Simulation summary

formula	system	method	remark	result
H2O adsorbed on Si0.5Ge0.5(100), with OH on each dimer's Si and H on its Ge, on alternate sides of the row	coverage 0.82 per nm², intact	ωB97M-V//r²SCAN+rVV10	not checked against measurements; one random arrangement of the alloy	electronic adsorption energy ΔE_ads, exothermic negative -0.63 eV
CH3CH2I adsorbed on Pt(111)	-	RPBE//rev-vdW-DF2	the same calculation in rev-vdW-DF2 missed its lab check	adsorbate binding energy (negative = attractive) -0.16 eV; formation energy taking CH₄(g), HI(g) and H₂(g) as reference states 1.31 eV
Si₂H₆ on α-cristobalite SiO₂(101) with 2.4 trimethylsiloxy and 2.4 OH groups per nm²	coverage 0.61 per nm², intact	HSE06-D3//r²SCAN+rVV10	not checked against measurements; one of several forms of this termination	electronic adsorption energy ΔE_ads, exothermic negative -0.48 eV
EtI adsorbed on TiN(111), with a full layer of O in the places of the next N, and H on one O in three	coverage 1.08 per nm², intact	r²SCAN+rVV10	not checked against measurements; an idealized termination	electronic adsorption energy ΔE_ads, exothermic negative -0.56 eV
AlH3(NMe3) adsorbed on Ir(111), with a quarter layer of O in fcc hollows (2×2)	coverage 0.98 per nm², intact	rev-vdW-DF2	not checked against measurements; at best metastable, as a reacted form is lower in r2SCAN+rVV10	electronic adsorption energy ΔE_ads, exothermic negative -0.46 eV
aniline adsorbed on fluorinated rutile TiO2(110), with 5.2 terminal F and 5.2 bridging F per nm²	coverage 0.87 per nm², intact	r²SCAN+rVV10	not checked against measurements; the gap nearly closes, so it's sensitive to the cell and method; depends on the slab's thickness; the surface is metastable, as it has a lower form	electronic adsorption energy ΔE_ads, exothermic negative -1.15 eV
SiH₄(ads) on NiSi₂(111) with Si termination	-	RPBE//rev-vdW-DF2	the same calculation in rev-vdW-DF2 missed its lab check	adsorbate binding energy (negative = attractive) 0.09 eV
(3-aminopropyl)triethoxysilane adsorbed on Si(100)-(2×1), with one OH and one H on each dimer, and every OH on the same side of the row	coverage 0.42 per nm², intact	RPBE-D3//r²SCAN+rVV10	not checked against measurements	electronic adsorption energy ΔE_ads, exothermic negative -1.28 eV
TiBr4 adsorbed on Ru(0001), with a quarter layer of O in hcp hollows (2×2)	coverage 0.99 per nm², intact	vdW-DF2	not checked against measurements; partly dissociated, with a bond stretched by over 18%; at best metastable, as a reacted form is lower in r2SCAN+rVV10; a bond of the surface opens	electronic adsorption energy ΔE_ads, exothermic negative -1.71 eV
NO2 adsorbed on hydroxylated α-Al2O3(0001), with 15.3 bridging OH per nm²	coverage 0.73 per nm², intact	rev-vdW-DF2//r²SCAN+rVV10	not checked against measurements	electronic adsorption energy ΔE_ads, exothermic negative -0.34 eV
NO adsorbed on a clean amorphous InGaZnO₄ surface	coverage 0.86 per nm², intact	RPBE-D3//r²SCAN+rVV10	not checked against measurements; one small patch, and a learned potential made the glass; a bond of the surface opens	electronic adsorption energy ΔE_ads, exothermic negative 0.02 eV
HF adsorbed on a bare RuAl(110) slab	coverage 1.00 per nm², intact	vdW-DF2	the same calculation in r2SCAN+rVV10 missed its lab check; at best metastable, as a reacted form is lower in r2SCAN+rVV10	electronic adsorption energy ΔE_ads, exothermic negative -0.22 eV